DFT results

Nb3C2 (R-3c), on the lattice of Zr3C2 | PBEsol+DMFT | long-time d-shell moment in the paramagnet (maximum over sites) 0.087 Bohr magnetons | largest unscreened (instantaneous) d-shell local moment 1.703 Bohr magnetons | m*/m_band 1.104
orthorhombic Nb5Ag (#65) | r²SCAN | atomic volume 17.8 Å³ per atom
YAgP (P-6m2) | r²SCAN | formation enthalpy -0.84 eV atom⁻¹
downeyite (SeO2), -3% biaxial strain in the (001) plane, other dimensions held | r2SCAN+D3(BJ) | average nearest-neighbour interatomic distance 1.688 angstrom | smallest first-neighbour distance of selenium 1.631 angstrom | maximum first-shell Se–neighbour separation r_max 1.803 angstrom
cubic Cs3SO4F (#215) | GGA-PBEsol | Voigt-Reuss-Hill Poisson ratio ν_VRH 0.305 | longitudinal sound speed in the polycrystalline material 3.199 km/s | S-wave velocity of the polycrystalline material 1.695 km/s | Debye temperature from elastic constants 199.3 K
tetragonal Ga2AlBN4 (#111) | LDA (VWN) | theoretical bandgap 2.97 eV
cubic Cu3AsSe4 (#215) | GGA-PBEsol | bulk modulus B 73 GPa
tetragonal Ta3Ni (#123) | EAM (force field) | bulk modulus B 156 GPa
orthorhombic ordered Ge0.75Sn0.25O2 (#47) | r²SCAN | calculated density 6.385 g/cm³ | average nearest-neighbour interatomic distance 1.903 angstrom | lattice parameter along the a axis 2.965 angstrom | lattice constant b 6.360 angstrom | c lattice constant 6.407 angstrom | mean bond length between the Sn site and its 6 nearest neighbours 2.008 angstrom
rhombohedral BaNiSn2 (#166) | GAM | lowest zone-centre optic mode frequency (negative when imaginary) 70.24 cm^-1
rhombohedral CdAl4As4Te (#160) | AM05 | atomic volume 24.9 Å³ per atom
tetragonal TaMoGa (#107) | PBEsol+DMFT | long-time d-shell moment in the paramagnet (maximum over sites) 0.031 Bohr magnetons | largest unscreened (instantaneous) d-shell local moment 1.728 Bohr magnetons | m*/m_band 1.061